* ε-Au<sub>3</sub>In, gallium replacing indium, 25% Ga doping: DFT (PBE) (remark: doubtful) near-Fermi-level density of states (DOS, window half-width ≈ 0.4 eV) 0.323 states/eV per atom
* Si<sub>4</sub>Ge<sub>3</sub>C (P-43m, cubic), arsenic replacing germanium, sublattice concentration 1/24: r2SCAN meta-GGA near-Fermi-level density of states (DOS, window half-width ≈ 0.4 eV) 0.078 states/eV per atom
* ThPt<sub>2</sub>Si<sub>2</sub> (Immm, orthorhombic), (100) biaxial strain, ε<sub>∥</sub> = -1.2%: r2SCAN meta-GGA near-Fermi-level density of states (DOS, window half-width ≈ 0.4 eV) 0.469 states/eV per atom
* ordered Ta<sub>0.2</sub>Nb<sub>0.8</sub>N (P-6m2, hexagonal), carbon replacing nitrogen (site 3 of 3), 20% C doping: DFT (PBEsol) near-Fermi-level density of states (DOS, window half-width ≈ 0.4 eV) 0.313 states/eV per atom